DFT results

| formula | space group | case | functional | remark | result |
|---|---|---|---|---|---|
| Al2Mg2Se5 | P-3m1, trigonal | magnesium-on-aluminum antisite defect (Mg_Al) | r²SCAN+rVV10 with HSE06 band edges | further charges may be stable | (0/−) charge transition level above the VBM 0.57 eV; (0/−) charge transition level below the CBM 1.56 eV |
| alpha-Mg2GeO4 | - | antimony on the germanium site (Sb_Ge) | DD-RSH-CAM | - | (+/0) charge transition level above the VBM 5.35 eV; (+/0) charge transition level below the CBM 2.27 eV; (0/−) charge transition level above the VBM 6.11 eV; (0/−) charge transition level below the CBM 1.51 eV |
| Er3NdS6 | P21/m, monoclinic | interstitial hydrogen atom (H_i) | DFT-HSE06 | 4f levels left out | (+/−) charge transition level above the VBM 1.42 eV; (+/−) charge transition level below the CBM 0.38 eV |
| Sc2GeSe4 | Fd-3m, cubic | scandium self-interstitial (Sc_i) | r²SCAN+rVV10 with HSE06 band edges | - | (3+/2+) charge transition level above the VBM 0.25 eV; (3+/2+) charge transition level below the CBM 1.00 eV |